Relaxed structures from a DFT study of these cases:
- C on O's site with added H near the interface of amorphous HfO2 on amorphous InGaZnO4
- C on O's site near the interface of amorphous HfO2 on amorphous InGaZnO4

They can include metastable forms and reference structures, such as a clean host or a free molecule. Learned potentials proposed many of the starting structures, and made any amorphous part.

A periodic cell (CGa20Hf40In20O159Zn20, charge +4), relaxed in r2SCAN:
260
Lattice="11 0 0 0 11 0 0 0 26.3517" pbc="T T T"
O 7.826 1.032 0.058
O 6.03 8.409 0.11
In 1.805 9.318 0.194
O 5.193 0.076 0.45
O 4.511 5.652 0.406
Ga 0.965 4.432 0.738
In 9.455 2.243 0.789
O 3.43 8.188 0.794
O 10.462 5.64 0.905
Zn 5.271 2.026 0.96
O 0.286 8.042 1.187
Zn 6.966 7.465 1.515
O 7.632 9.787 1.562
O 7.201 5.404 1.692
In 9.742 9.741 1.74
In 1.926 1.136 1.783
In 4.851 9.547 1.812
O 0.786 10.38 1.838
Zn 7.273 0.612 2.036
O 1.905 5.555 2.024
O 0.976 3.03 2.092
Ga 9.036 5.498 2.121
O 8.808 7.456 2.097
O 3.718 2.159 2.157
In 3.825 6.452 2.199
O 6.691 2.433 2.343
O 9.307 0.875 2.509
O 9.277 3.692 2.646
Ga 0.726 6.899 2.559
O 5.427 7.738 2.82
O 3.238 10.49 2.84
Zn 6.194 4.206 2.878
Zn 2.86 3.691 2.958
O 5.856 10.89 3.342
O 4.488 4.719 3.43
Ga 1.602 9.878 3.532
O 1.794 8.007 3.578
Zn 4.269 0.998 3.681
O 10.436 6.067 3.664
In 0.094 3.982 3.828
Zn 8.082 2.597 3.866
O 10.18 9.425 4.012
O 1.225 0.761 4.069
In 8.966 7.691 4.198
In 10.149 0.656 4.466
O 7.666 6.099 4.615
O 1.952 4.063 4.674
O 3.698 6.682 4.735
Ga 6.841 10.453 4.795
In 5.777 7.284 4.853
O 7.318 8.733 5.028
O 6.744 3.393 5.06
O 8.111 0.806 5.161
O 10.143 2.765 5.201
O 3.765 1.877 5.335
Ga 2.74 8.019 5.395
In 3.717 4.708 5.543
O 1.953 9.639 5.482
Ga 7.255 4.908 5.966
Zn 10.977 9.205 5.992
In 2.055 0.788 6.091
Zn 5.459 2.176 6.076
O 5.921 0.076 6.277
O 5.595 5.661 6.343
O 10.819 0.022 6.396
O 4.492 8.435 6.513
O 1.282 6.931 6.578
C 0.102 7.317 6.593
Ga 10.611 2.926 6.973
Ga 7.729 0.936 7.064
O 8.389 4.909 7.421
Ga 4.778 10.081 7.354
O 1.05 1.916 7.632
O 3.38 4.403 7.585
O 6.47 2.209 7.712
O 0.058 4.541 7.695
Ga 9.892 5.986 7.682
Zn 5.268 7.043 7.743
O 3.124 10.819 7.705
O 9.169 2.087 7.783
O 8.441 10.488 7.958
Zn 1.739 4.916 8.418
In 10.361 0.274 8.461
O 6.99 7.313 8.598
O 0.592 9.462 8.764
In 7.85 3.399 8.936
O 5.666 10.334 8.947
Zn 2.056 2.12 9.23
Ga 4.397 4.402 9.21
In 7.49 9.18 9.237
Ga 2.345 9.981 9.204
O 4.41 6.316 9.302
Zn 5.514 1.299 9.416
O 10.186 6.68 9.398
O 3.974 2.609 9.568
O 3.586 8.806 9.898
O 6.171 4.449 9.951
Ga 10.857 8.366 10.092
O 2.225 5.4 10.212
O 2.161 0.388 10.323
O 7.165 1.89 10.28
O 10.104 0.906 10.39
In 6.296 6.585 10.512
Ga 3.07 7.08 10.589
O 9.212 9.074 10.574
O 8.922 3.949 10.674
Ga 9.58 5.672 10.85
O 1.387 2.692 10.979
Ga 4.841 9.767 11.008
O 1.349 7.927 11.095
O 6.42 8.74 11.075
O 5.037 0.579 11.253
In 8.34 0.613 11.382
Zn 0.646 0.599 11.587
In 3.424 1.811 11.618
O 8.122 6.461 11.615
Zn 6.833 3.349 11.7
Ga 1.674 4.346 11.722
O 4.52 6.74 11.893
O 10.934 5.139 11.957
O 3.51 3.894 12.132
In 9.819 3.217 12.532
In 8.559 8.442 12.556
O 0.203 9.929 12.563
O 4.173 9.405 12.729
O 7.917 2.136 12.898
Ga 4.474 5.197 12.888
Ga 1.008 8.32 12.979
O 8.056 10.479 13.044
O 6.207 4.527 13.138
O 10.762 1.533 13.203
O 2.64 0.98 13.341
O 1.972 6.675 13.448
O 10.345 7.453 13.355
Zn 5.465 8.218 13.39
O 1.171 3.896 13.615
Zn 7.726 5.811 13.76
O 7.163 7.639 13.848
O 9.337 4.607 14.035
Zn 10.232 10.699 13.977
Zn 3.244 10.276 14.15
Hf 0.193 5.712 14.151
Hf 1.416 2.086 14.482
Hf 7.405 0.968 14.64
O 4.243 5.492 14.711
O 1.822 8.842 14.729
O 5.64 2.252 15.058
O 4.701 8.2 15.24
Hf 2.966 7.105 15.255
Hf 5.661 4.228 15.405
O 8.944 10.878 15.419
O 0.651 0.306 15.524
O 8.409 2.361 15.737
O 7.314 5.234 15.737
O 6.06 10.831 15.719
O 2.868 2.601 15.842
O 1.633 5.636 15.84
O 0.078 2.793 15.932
O 10.183 6.02 15.934
O 3.341 10.7 16.051
Hf 9.177 4.265 16.222
Hf 4.488 1.254 16.494
Hf 9.989 1.157 16.588
Hf 5.818 9.03 16.723
Hf 1.294 9.729 16.715
O 7.502 8.067 16.927
O 2.392 7.853 17.123
O 10.794 8.267 17.14
O 5.346 4.251 17.329
Hf 1.762 3.371 17.468
Hf 0.594 6.419 17.457
O 10.879 4.34 17.654
O 5.05 7.397 17.843
O 10.475 10.613 17.85
O 5.806 1.437 18.037
O 8.301 4.621 17.995
Hf 6.779 6.107 18.109
Hf 9.037 8.774 18.139
O 9.348 2.011 18.315
O 3.459 2.261 18.257
O 2.259 10.262 18.346
O 5.124 9.885 18.517
O 2.114 5.145 18.555
O 7.968 10.433 18.583
O 1.031 2 18.668
Hf 3.525 8.495 18.989
Hf 5.204 3.219 19.138
O 8.12 7.184 19.178
Hf 9.838 3.815 19.331
O 10.596 6.105 19.331
Hf 9.651 0.456 19.652
Hf 2.539 0.843 19.677
O 5.846 5.298 19.673
O 1.66 7.766 19.68
Hf 6.307 0.233 19.758
O 9.973 8.875 19.994
O 6.833 2.493 20.138
O 4.545 1.26 20.372
Hf 1.403 5.761 20.382
O 0.49 0.175 20.617
O 8.649 4.811 20.581
O 4.276 7.601 20.641
O 2.975 9.914 20.61
O 0.443 4.03 20.741
O 9.659 2.235 20.793
O 4.154 3.838 20.765
O 8.098 0.178 20.945
Hf 9.272 6.742 20.904
Hf 0.795 9.118 21.036
O 2.264 1.99 21.389
O 5.966 9.927 21.449
Hf 4.699 5.72 21.557
Hf 7.538 3.527 21.706
O 0.184 7.026 21.761
Hf 0.373 2.249 21.873
O 7.878 7.844 21.851
O 2.573 5.941 21.994
Hf 4.16 9.208 22.23
Hf 4.119 2.334 22.29
O 6.537 5.214 22.272
Hf 7.897 9.789 22.406
O 2.075 8.691 22.617
O 10.058 9.557 22.587
O 4.015 0.209 22.833
O 6.159 2.401 22.853
O 9.002 5.712 22.901
O 5.063 7.409 23.108
O 4.173 4.284 23.173
O 8.681 2.962 23.286
Hf 1.541 6.954 23.449
O 0.613 0.835 23.465
O 0.392 3.417 23.534
Hf 7.296 6.732 23.555
O 8.518 0.141 24.024
O 7.284 8.755 24.14
O 3.275 2.145 24.294
Hf 9.708 4.463 24.37
Hf 10.409 10.44 24.364
O 6.116 0.283 24.529
Hf 7.294 1.99 24.547
O 0.111 6.056 24.644
O 3.891 9.262 24.595
O 2.962 6.307 24.735
O 5.914 5.832 24.84
Hf 4.123 0.246 24.852
O 0.611 8.655 24.917
Hf 1.192 2.112 24.995
Hf 4.023 4.314 25.126
O 8.513 6.346 25.317
Hf 4.582 7.401 25.283
O 5.612 3.049 25.691
O 8.283 3.575 25.682
Hf 7.248 10.027 25.779
O 10.777 0.87 25.935
Hf 10.176 7.305 25.928
O 9.314 9.296 25.938
O 10.806 3.41 25.978
O 2.308 3.697 26.038
O 2.378 0.401 26.101
Zn 6.842 4.817 26.221

A periodic cell (CGa20Hf40In20O159Zn20), relaxed in r2SCAN:
260
Lattice="11 0 0 0 11 0 0 0 26.3517" pbc="T T T"
O 7.864 1.052 0.053
O 6.051 8.413 0.102
In 1.728 9.331 0.217
O 4.384 5.723 0.43
O 5.171 0.102 0.466
Ga 0.888 4.354 0.709
O 3.435 8.278 0.665
In 9.518 2.192 0.869
O 10.391 5.617 0.87
Zn 5.233 2.046 0.992
O 0.207 7.987 1.108
O 7.633 9.792 1.53
Zn 6.977 7.518 1.589
O 7.191 5.451 1.655
In 4.822 9.585 1.822
In 9.707 9.612 1.825
O 0.754 10.331 1.813
In 1.893 1.063 1.907
O 0.77 2.867 1.98
O 1.856 5.386 1.977
Zn 7.258 0.619 2.055
O 3.665 2.169 2.201
Ga 9.002 5.517 2.205
In 3.638 6.617 2.2
O 6.617 2.458 2.35
O 8.788 7.467 2.306
Ga 0.656 6.786 2.454
O 9.243 0.904 2.634
O 9.223 3.675 2.62
O 5.355 7.767 2.778
Zn 2.959 3.793 2.902
Zn 6.206 4.261 2.89
O 3.19 10.453 2.857
O 1.973 7.852 3.13
O 5.847 10.879 3.386
O 4.513 4.902 3.469
O 10.472 5.921 3.61
Ga 1.562 9.636 3.578
Zn 4.227 0.95 3.719
Zn 8.126 2.474 3.826
In 0.102 3.85 3.78
O 10.355 9.365 3.865
O 1.225 0.657 4.09
O 7.595 5.948 4.476
In 9.105 7.607 4.451
In 10.186 0.425 4.574
O 1.991 4.006 4.589
In 5.763 7.168 4.744
Ga 6.828 10.378 4.831
O 3.649 6.821 4.944
O 7.266 8.643 4.99
O 6.78 3.245 5.061
O 8.166 0.664 5.226
O 10.177 2.671 5.198
O 3.739 1.758 5.395
O 2 9.442 5.463
In 3.637 4.809 5.569
Ga 7.249 4.809 5.887
In 2.016 0.681 6.094
Zn 5.433 2.155 6.076
Ga 2.957 8.009 6.115
O 5.959 0.079 6.315
O 5.622 5.601 6.33
C 9.984 7.561 6.456
O 10.971 10.864 6.501
O 4.716 8.467 6.715
Zn 0.344 8.923 6.746
Ga 10.611 3.066 6.949
Ga 7.733 0.96 7.079
O 8.283 4.857 7.424
O 1.797 7.392 7.385
O 0.029 4.77 7.487
Ga 4.858 10.14 7.463
O 1.002 1.981 7.624
O 3.264 4.488 7.595
O 6.452 2.21 7.723
Ga 9.686 6.079 7.675
Zn 5.544 6.976 7.724
O 3.13 10.747 7.706
O 9.178 2.161 7.774
O 8.474 10.567 8.044
Zn 1.717 5.593 8.113
In 10.394 0.423 8.467
O 7.212 7.281 8.659
O 0.587 9.555 8.834
In 7.776 3.44 8.94
O 5.74 10.402 9.032
Zn 2.016 2.305 9.184
Ga 4.194 4.533 9.27
O 4.507 6.445 9.257
In 7.548 9.205 9.272
Ga 2.367 10.015 9.255
Zn 5.484 1.377 9.444
O 10.233 6.651 9.408
O 3.929 2.676 9.568
O 6.085 4.476 10.015
O 3.624 8.903 9.991
O 2.395 5.391 10.124
Ga 10.883 8.333 10.064
O 2.136 0.476 10.293
O 7.154 1.946 10.299
O 10.079 0.947 10.432
In 6.321 6.591 10.545
Ga 3.142 7.139 10.543
O 8.961 3.964 10.642
O 9.262 9.047 10.608
Ga 9.603 5.68 10.844
O 1.334 2.76 10.97
O 1.382 7.904 11.069
O 6.467 8.759 11.085
Ga 4.897 9.825 11.104
O 5.04 0.647 11.303
In 8.298 0.643 11.381
Zn 0.642 0.604 11.576
In 3.386 1.834 11.583
O 8.148 6.441 11.648
Zn 6.786 3.354 11.711
Ga 1.704 4.41 11.662
O 10.99 5.192 11.935
O 4.536 6.738 11.875
O 3.491 3.909 12.162
In 9.865 3.212 12.47
In 8.575 8.446 12.563
O 0.262 9.937 12.566
O 4.209 9.391 12.781
O 7.927 2.158 12.905
Ga 4.466 5.223 12.889
Ga 1.046 8.314 12.958
O 8.039 10.49 13.035
O 10.778 1.54 13.211
O 6.19 4.528 13.153
O 2.639 0.998 13.329
O 2.002 6.68 13.441
O 10.379 7.47 13.359
Zn 5.513 8.248 13.487
O 1.173 3.905 13.609
Zn 7.751 5.796 13.732
O 7.212 7.633 13.867
O 9.377 4.595 13.998
Zn 10.283 10.703 13.974
Hf 0.217 5.713 14.139
Zn 3.275 10.307 14.156
Hf 1.436 2.11 14.474
Hf 7.419 0.962 14.632
O 4.255 5.514 14.717
O 1.839 8.847 14.733
O 5.653 2.252 15.066
Hf 2.982 7.13 15.263
O 4.701 8.213 15.32
Hf 5.664 4.23 15.4
O 8.971 10.875 15.393
O 0.671 0.309 15.521
O 8.429 2.351 15.727
O 7.336 5.201 15.689
O 6.087 10.824 15.723
O 2.884 2.616 15.845
O 1.643 5.652 15.83
O 0.092 2.788 15.934
O 10.191 6.013 15.919
O 3.346 10.728 16.056
Hf 9.186 4.261 16.202
Hf 4.523 1.257 16.521
Hf 10.003 1.154 16.579
Hf 1.307 9.73 16.715
Hf 5.839 9.032 16.769
O 7.517 8.044 16.921
O 2.401 7.85 17.133
O 10.803 8.258 17.127
O 5.37 4.27 17.332
Hf 0.597 6.411 17.448
Hf 1.765 3.351 17.478
O 10.883 4.336 17.653
O 10.481 10.6 17.825
O 5.09 7.399 17.905
O 5.852 1.466 18.031
O 8.305 4.608 17.968
Hf 6.749 6.102 18.139
Hf 9.039 8.752 18.133
O 9.33 1.981 18.303
O 3.467 2.272 18.261
O 2.251 10.261 18.348
O 5.101 9.918 18.514
O 2.113 5.141 18.552
O 7.958 10.4 18.554
O 1.024 1.977 18.654
Hf 3.547 8.495 19.004
Hf 5.214 3.211 19.147
O 8.118 7.178 19.191
Hf 9.828 3.781 19.308
O 10.589 6.125 19.318
Hf 9.667 0.421 19.642
Hf 6.308 0.248 19.739
Hf 2.557 0.839 19.676
O 5.844 5.285 19.692
O 1.665 7.769 19.679
O 9.977 8.924 19.971
O 6.841 2.5 20.156
O 4.558 1.27 20.366
Hf 1.388 5.763 20.372
O 8.64 4.781 20.547
O 0.511 0.166 20.607
O 4.266 7.591 20.649
O 2.996 9.921 20.607
O 0.43 4.031 20.72
O 9.689 2.203 20.765
O 4.159 3.83 20.781
O 8.104 0.171 20.916
Hf 9.261 6.699 20.909
Hf 0.797 9.12 21.029
O 2.27 1.994 21.375
O 5.98 9.922 21.435
Hf 4.678 5.718 21.579
Hf 7.528 3.539 21.726
O 0.167 7.026 21.746
O 7.896 7.83 21.848
Hf 0.382 2.236 21.867
O 2.554 5.933 21.982
Hf 4.18 9.224 22.247
Hf 4.122 2.333 22.312
O 6.518 5.205 22.278
Hf 7.894 9.78 22.386
O 2.08 8.69 22.595
O 10.063 9.555 22.56
O 4.025 0.223 22.831
O 6.156 2.415 22.867
O 8.966 5.663 22.864
O 5.088 7.39 23.085
O 4.156 4.29 23.202
O 8.701 2.912 23.255
O 0.613 0.815 23.444
Hf 1.535 6.964 23.444
O 0.401 3.4 23.511
Hf 7.252 6.728 23.554
O 8.508 0.129 24
O 7.258 8.765 24.112
O 3.259 2.123 24.282
Hf 9.694 4.426 24.339
Hf 10.392 10.427 24.359
O 3.952 9.268 24.507
O 6.114 0.305 24.561
Hf 7.305 1.991 24.569
O 0.099 6.026 24.592
O 2.955 6.339 24.697
Hf 4.116 0.245 24.859
O 5.892 5.84 24.874
O 0.608 8.638 24.871
Hf 1.2 2.068 24.998
Hf 4.006 4.356 25.168
O 8.486 6.351 25.263
Hf 4.582 7.422 25.311
O 8.252 3.594 25.622
O 5.573 3.069 25.716
Hf 7.263 10.027 25.785
O 10.773 0.825 25.903
O 10.755 3.361 25.918
Hf 10.156 7.283 25.853
O 9.297 9.264 25.896
O 2.27 3.69 26.003
O 2.374 0.402 26.098
Zn 6.86 4.829 26.222

A periodic cell (CGa20Hf40In20O159Zn20, charge +1, net moment 1 μB), relaxed in r2SCAN:
260
Lattice="11 0 0 0 11 0 0 0 26.3517" pbc="T T T"
O 7.854 1.022 0.098
O 6.07 8.409 0.127
In 1.739 9.323 0.205
O 4.394 5.727 0.437
O 5.187 0.105 0.463
Ga 0.897 4.364 0.713
O 3.444 8.276 0.666
In 9.523 2.218 0.869
O 10.39 5.621 0.881
Zn 5.21 2.061 0.977
O 0.21 7.991 1.108
Zn 6.951 7.46 1.593
O 7.612 9.83 1.565
O 7.186 5.417 1.691
In 4.825 9.578 1.806
In 9.728 9.63 1.801
O 0.783 10.325 1.817
In 1.893 1.073 1.892
Zn 7.241 0.644 2.015
O 0.773 2.877 1.989
O 1.854 5.394 1.987
O 3.667 2.176 2.192
Ga 9.008 5.525 2.215
In 3.649 6.607 2.215
O 6.652 2.449 2.311
O 8.765 7.489 2.264
Ga 0.664 6.802 2.458
O 9.231 0.888 2.616
O 9.231 3.68 2.635
O 5.36 7.772 2.788
Zn 2.948 3.791 2.905
O 3.225 10.466 2.858
Zn 6.229 4.228 2.97
O 1.987 7.861 3.125
O 5.885 10.938 3.344
O 4.514 4.876 3.469
O 10.452 5.957 3.605
Ga 1.608 9.648 3.568
Zn 4.231 0.967 3.711
In 0.104 3.873 3.789
O 10.329 9.365 3.843
Zn 8.186 2.47 3.871
O 1.232 0.65 4.082
In 9.104 7.655 4.442
O 7.624 5.996 4.501
In 10.197 0.408 4.577
O 1.986 4.018 4.592
In 5.77 7.205 4.77
Ga 6.841 10.415 4.811
O 3.658 6.817 4.923
O 7.271 8.684 4.947
O 6.763 3.298 4.993
O 8.17 0.702 5.215
O 10.171 2.669 5.188
O 3.741 1.776 5.379
O 2.039 9.45 5.441
In 3.643 4.81 5.569
Ga 7.258 4.833 5.889
In 2.026 0.671 6.091
Zn 5.435 2.172 6.063
Ga 2.975 8.007 6.098
O 5.95 0.091 6.287
O 5.628 5.612 6.323
C 9.961 7.54 6.467
O 10.972 10.822 6.486
O 4.741 8.459 6.693
Zn 0.395 8.885 6.737
Ga 10.613 3.05 6.951
Ga 7.736 0.959 7.084
O 8.294 4.835 7.416
O 1.803 7.408 7.368
Ga 4.868 10.136 7.447
O 0.038 4.742 7.502
O 1.004 1.952 7.606
O 3.269 4.501 7.59
O 6.457 2.223 7.697
Ga 9.7 6.057 7.675
Zn 5.539 6.964 7.741
O 3.136 10.73 7.695
O 9.181 2.145 7.771
O 8.468 10.551 8.022
Zn 1.715 5.598 8.111
In 10.392 0.391 8.454
O 7.204 7.263 8.672
O 0.588 9.532 8.822
In 7.779 3.437 8.943
O 5.749 10.406 9.012
Zn 2.006 2.289 9.175
Ga 2.367 10.004 9.249
Ga 4.187 4.527 9.277
O 4.503 6.438 9.269
In 7.554 9.19 9.264
Zn 5.479 1.376 9.434
O 10.243 6.64 9.406
O 3.925 2.665 9.55
O 6.082 4.466 10.017
O 3.629 8.897 9.983
O 2.388 5.391 10.119
Ga 10.885 8.324 10.068
O 2.127 0.466 10.281
O 7.149 1.932 10.284
O 10.078 0.931 10.415
O 8.954 3.959 10.645
In 6.321 6.584 10.555
Ga 3.14 7.135 10.55
O 9.263 9.04 10.602
Ga 9.601 5.675 10.843
O 1.339 2.752 10.961
O 1.387 7.907 11.073
O 6.468 8.76 11.078
Ga 4.9 9.819 11.089
O 5.029 0.643 11.283
In 8.301 0.639 11.376
Zn 0.633 0.595 11.569
In 3.374 1.832 11.575
O 8.151 6.439 11.65
Zn 6.781 3.353 11.708
Ga 1.7 4.405 11.657
O 10.985 5.182 11.935
O 4.535 6.746 11.888
O 3.495 3.912 12.14
In 9.854 3.212 12.479
In 8.581 8.445 12.563
O 0.253 9.933 12.566
O 4.225 9.413 12.78
O 7.918 2.155 12.896
Ga 4.462 5.22 12.891
Ga 1.043 8.313 12.963
O 8.048 10.49 13.034
O 10.775 1.537 13.204
O 6.189 4.53 13.155
O 2.639 0.996 13.326
O 2.002 6.678 13.444
O 10.379 7.463 13.358
Zn 5.513 8.246 13.477
O 1.179 3.902 13.606
Zn 7.749 5.799 13.736
O 7.21 7.636 13.863
O 9.373 4.595 14.003
Zn 10.273 10.704 13.972
Hf 0.217 5.709 14.139
Zn 3.269 10.306 14.158
Hf 1.432 2.106 14.472
Hf 7.417 0.963 14.632
O 4.249 5.505 14.719
O 1.842 8.847 14.732
O 5.652 2.251 15.067
Hf 2.982 7.124 15.262
O 4.704 8.207 15.307
Hf 5.665 4.229 15.4
O 8.965 10.875 15.398
O 0.666 0.306 15.523
O 8.427 2.353 15.726
O 7.334 5.207 15.697
O 6.084 10.825 15.724
O 2.879 2.607 15.847
O 1.642 5.648 15.832
O 0.091 2.786 15.934
O 10.191 6.013 15.919
O 3.347 10.72 16.061
Hf 9.184 4.262 16.203
Hf 4.519 1.255 16.52
Hf 9.999 1.153 16.581
Hf 1.306 9.728 16.714
Hf 5.834 9.032 16.762
O 7.515 8.054 16.925
O 2.4 7.85 17.132
O 10.802 8.259 17.133
O 5.369 4.269 17.333
Hf 0.595 6.41 17.445
Hf 1.762 3.349 17.476
O 10.882 4.336 17.652
O 10.473 10.602 17.837
O 5.083 7.399 17.898
O 5.847 1.465 18.035
O 8.305 4.612 17.973
Hf 6.749 6.103 18.135
Hf 9.038 8.757 18.136
O 9.329 1.989 18.306
O 3.464 2.27 18.263
O 2.247 10.258 18.352
O 5.101 9.915 18.517
O 2.113 5.138 18.553
O 7.96 10.406 18.57
O 1.021 1.978 18.661
Hf 3.546 8.493 18.998
Hf 5.209 3.212 19.142
O 8.117 7.179 19.189
Hf 9.827 3.793 19.308
O 10.592 6.117 19.323
Hf 9.655 0.434 19.645
Hf 6.302 0.247 19.74
Hf 2.55 0.84 19.674
O 5.841 5.287 19.692
O 1.667 7.765 19.681
O 9.976 8.899 19.986
O 6.833 2.498 20.16
O 4.551 1.269 20.372
Hf 1.39 5.758 20.369
O 0.497 0.168 20.615
O 8.641 4.793 20.555
O 2.985 9.917 20.613
O 0.432 4.027 20.725
O 4.267 7.595 20.651
O 9.67 2.217 20.775
O 4.152 3.831 20.779
O 8.098 0.175 20.931
Hf 9.263 6.717 20.903
Hf 0.805 9.117 21.023
O 2.264 1.989 21.382
O 5.974 9.921 21.442
Hf 4.681 5.717 21.572
Hf 7.537 3.536 21.716
O 0.17 7.03 21.752
Hf 0.375 2.237 21.864
O 7.887 7.832 21.854
O 2.555 5.932 21.984
Hf 4.178 9.217 22.241
Hf 4.114 2.334 22.303
O 6.519 5.199 22.279
Hf 7.888 9.78 22.389
O 2.075 8.69 22.607
O 10.039 9.565 22.581
O 4.016 0.22 22.832
O 6.156 2.414 22.876
O 8.972 5.671 22.875
O 5.089 7.383 23.091
O 4.157 4.289 23.2
O 8.688 2.921 23.271
Hf 1.532 6.959 23.437
O 0.602 0.817 23.456
O 0.393 3.401 23.514
Hf 7.252 6.716 23.549
O 8.492 0.134 24.036
O 7.254 8.757 24.123
O 3.254 2.128 24.281
Hf 9.693 4.429 24.346
Hf 10.39 10.433 24.368
O 3.958 9.265 24.517
O 6.106 0.305 24.556
Hf 7.285 1.999 24.56
O 0.099 6.032 24.605
O 2.959 6.339 24.702
Hf 4.105 0.246 24.848
O 5.897 5.831 24.883
O 0.588 8.65 24.88
Hf 1.197 2.08 24.997
Hf 4.007 4.359 25.161
O 8.48 6.327 25.279
Hf 4.583 7.414 25.309
O 5.58 3.068 25.708
O 8.263 3.561 25.657
Hf 7.245 10.023 25.764
O 10.764 0.842 25.923
O 10.767 3.38 25.921
Hf 10.145 7.279 25.864
O 9.28 9.272 25.934
O 2.28 3.691 26.013
O 2.372 0.401 26.097
Zn 6.866 4.818 26.235
